DFT results

According to r²SCAN, harmonic, pyrochlore Pb2Nd2O7 (element: Nd) has an RMS displacement of Nd along one axis at 298 K (r2SCAN) of 0.072 Å.